Simulation summary

Q: What does r²SCAN give for δ′-LiAl3 (110) (Pm-3m, No. 221)?
A: The surface energy σ is 0.94 J/m^2.